First-principles data

Calculations on a sodium substitutional on gallium in zinc blende GaAs with DD-RSH-CAM (remark: a further charge may be stable) yield a highest stable charge of 0.00 e and a lowest stable charge of -2 e.
With hybrid DFT (HSE06), we obtain for Sb on Y's site in YAl3N4 in Cm (an ordered alloy) (remark: a further charge may be stable) a highest stable charge of 2 e and a lowest stable charge of 0.00 e.
With DD-RSH-CAM, we obtain for interstitial Zn in 4H-SiC in P63mc (remark: a further charge may be stable; a lower state may be missing; this method missed its lab check) a highest stable charge of 2 e and a lowest stable charge of 0.00 e.
Calculations on Be on In's site in bixbyite In2O3 in Ia-3 (on the 24d site with 6 O neighbours at a mean 2.19 Å) with r2SCAN with HSE06 band edges (remark: a further charge may be stable; this method missed its lab check) yield a highest stable charge of 3 e and a lowest stable charge of -1 e.
Calculations on an arsenic substitutional on carbon in B₄C in Cm (Wyckoff 2a site, 6-fold coordinated by B, mean neighbour distance 1.74 Å) with DD-RSH-CAM (remark: this method missed its lab check) yield a highest stable charge of 1 e and a lowest stable charge of -1 e.
With r2SCAN+rVV10 with HSE06 band edges, we obtain for interstitial hydrogen in 2H-WSe₂ (remark: not checked against measurements) a highest stable charge of 1 e.
With DD-RSH-CAM, we obtain for interstitial copper in α-AlF₃ (remark: a lower state may be missing; the carriers may be the host's own; a charge may not be stable; a further charge may be stable; this method missed its lab check) a highest stable charge of 3 e.
Calculations on interstitial lithium in wurtzite AlN with DD-RSH-CAM (remark: a lower state may be missing; a further charge may be stable; this method missed its lab check) yield a highest stable charge of 1 e and a lowest stable charge of 0.00 e.
Calculations on a cobalt substitutional on indium in Al₇InN₈ in Cm (ordered alloy) with DD-RSH-CAM (remark: a charge may not be stable; this method missed its lab check) yield a highest stable charge of 3 e.
Calculations on O on F's site in rutile MgF2 in P42/mnm with hybrid DFT (HSE06) (remark: the carriers may be the host's own; a charge may not be stable; not checked against measurements) yield a highest stable charge of 1 e.
Calculations on a sodium substitutional on zirconium in tetragonal ZrO₂ with DD-RSH-CAM yield a highest stable charge of 3 e and a lowest stable charge of -3 e.
With hybrid DFT (HSE06), we obtain for a germanium substitutional on yttrium in bixbyite Y₂O₃ (Wyckoff 8a site, 6-fold coordinated by O, mean neighbour distance 2.28 Å) (remark: this method missed its lab check) a highest stable charge of 1 e and a lowest stable charge of -1 e.
With r2SCAN with HSE06 band edges, we obtain for interstitial lithium in zinc blende BN (remark: a lower state may be missing) a highest stable charge of 1 e and a lowest stable charge of 0.00 e.
Calculations on interstitial ruthenium in tetragonal TiBaO₃ with DD-RSH-CAM (remark: the perfect host is probably unstable at 0 K; a further charge may be stable; a lower state may be missing; this method missed its lab check) yield a highest stable charge of 4 e and a lowest stable charge of 0.00 e.
With DD-RSH-CAM, we obtain for an arsenic substitutional on lead in tetragonal TiPbO₃ (remark: a lower state may be missing; a further charge may be stable; this method missed its lab check) a highest stable charge of 1 e.
Calculations on interstitial P in 2H-MoSe2 in P63/mmc with DD-RSH-CAM (remark: a lower state may be missing; a further charge may be stable; this method missed its lab check) yield a highest stable charge of 0.00 e and a lowest stable charge of -1 e.